Simulation summary

[r²SCAN+D3(BJ)-ATM] C16H11ClO (P1), +1% biaxial strain in the (001) plane, other dimensions held: hole mass (harmonic mean over directions) = 2.895 m_e
[DFT (r2SCAN)] lead mercury magnesium telluride PbHg2MgTe4 (No. 160): hole mass (harmonic mean over directions) = 0.205 m_e
[r²SCAN+D3(BJ)] Ge1 In1 S3 (No. 12), under an applied pressure of 1.5 GPa (remark: doubtful): hole mass (harmonic mean over directions) = 0.773 m_e
[r²SCAN+D3(BJ)] C10H10Br4N2Pt (No. 12), under +4.5% shear between [001] and [010] (remark: doubtful): hole mass (harmonic mean over directions) = 3.342 m_e
[hybrid DFT (HSE06)] F1 Li3 S3 Te1 (No. 160) (remark: doubtful): hole mass (harmonic mean over directions) = 1.057 m_e
[mBEEF] CdI3 (C2), +2.4% biaxial strain in the (100) plane, other dimensions held: hole mass (harmonic mean over directions) = 1.823 m_e, median energy of the optical transitions = 5.329 eV
[GLLB-SC] PbMg2SeTe2 (Cm): hole mass (harmonic mean over directions) = 0.788 m_e
[optB88-vdW] rhodium bismuth selenide RhBiSe (No. 198), under an applied pressure of 3 GPa (remark: doubtful: the gap is so narrow that the bands may be inverted): hole mass (harmonic mean over directions) = 0.322 m_e
[DFT (PBEsol)] GaSbO4 (C2/m) (remark: doubtful): hole mass (harmonic mean over directions) = 5.371 m_e
[rev-vdW-DF2] SbAs3Se6 (P21/m): hole mass (harmonic mean over directions) = 0.512 m_e
[optB86b-vdW+U] lanthanum nickel cadmium oxide La2NiCdO6 (No. 146), R3 ordered phase, 43% dissimilar pairs: hole mass (harmonic mean over directions) = 2.445 m_e
[TASK] GaS (R-3m), -1.2% uniaxial strain along [11-20]: hole mass (harmonic mean over directions) = 0.608 m_e
[DFT (r2SCAN)] Al4ZrTiO10 (Amm2): hole mass (harmonic mean over directions) = 1.122 m_e
[DFT (LDA)] elpasolite Cs2NaYBr6 (No. 225), +1.6% equibiaxial strain in (001) (remark: doubtful): hole mass (harmonic mean over directions) = 1.197 m_e
[hybrid DFT (HSE06)] Br1 I2 Na3 (No. 44) (remark: doubtful): hole mass (harmonic mean over directions) = 1.879 m_e
[r²SCAN+D3(BJ)] Br2 Cl4 Hf3 (No. 156): hole mass (harmonic mean over directions) = 0.568 m_e
[DFT (PBEsol)] strontium magnesium phosphide SrMg2P2 (No. 139), same cell size and shape as BaMg2P2: hole mass (harmonic mean over directions) = 0.489 m_e
[LAK] Pb4ZnS5 (I4) (remark: doubtful: the cell isn't fully relaxed): hole mass (harmonic mean over directions) = 0.530 m_e
[DFT (r2SCAN)] S7 Se1 Sn3 Ti1 (No. 160), under uniaxial strain of +1% in the [0001] direction (remark: doubtful): hole mass (harmonic mean over directions) = 1.006 m_e
[TASK] hexagonal strontium nickelate (No. 194), under an applied pressure of 3 GPa: hole mass (harmonic mean over directions) = 3.814 m_e
[DFT (r2SCAN)] Al4 Ba1 Ca1 Se4 Te4 (No. 21): hole mass (harmonic mean over directions) = 0.635 m_e
[optB88-vdW] Cd1 F4 H2 (No. 12): hole mass (harmonic mean over directions) = 2.554 m_e
[DFT (LDA)] SrHfSb2O8 (P-3m1) (remark: doubtful): hole mass (harmonic mean over directions) = 3.247 m_e
[r²SCAN+SOC] scandium indium nitride Sc3In2N5 (No. 71): hole mass (harmonic mean over directions) = 0.553 m_e
[hybrid DFT (HSE06)] dibarium trisilicate (No. 4), -0.75% equibiaxial strain in (001) (remark: doubtful): hole mass (harmonic mean over directions) = 5.177 m_e
[HSE06+D3(BJ)] C6H11F6N2P (No. 14) (remark: doubtful): hole mass (harmonic mean over directions) = 7.640 m_e
[DFT (r2SCAN)] zinc silver tin sulfide ZnAg2SnS4 (No. 23): hole mass (harmonic mean over directions) = 0.520 m_e
[PBEsol+D3(BJ)] barium zinc oxide Ba2ZnO3 (No. 71), under uniaxial strain of +1% in the [100] direction: hole mass (harmonic mean over directions) = 1.427 m_e, energy relative to the unstrained cell = 0.522 meV/atom, uniaxial stress, positive in tension = 1.000 GPa
[DFT (r2SCAN)] beryllium cadmium zinc selenide Be2CdZn2Se5 (No. 119): hole mass (harmonic mean over directions) = 0.383 m_e
[r²SCAN+D3(BJ)] C10H2Br2O2S2 (C2/c): hole mass (harmonic mean over directions) = 1.851 m_e
[HISS] CH7N7O4 (No. 7), -2% equibiaxial strain in (001) (remark: doubtful): hole mass (harmonic mean over directions) = 3.858 m_e
[optPBE-vdW] HfZr2S5Te (P1), -1% biaxial strain in the (001) plane: hole mass (harmonic mean over directions) = 0.352 m_e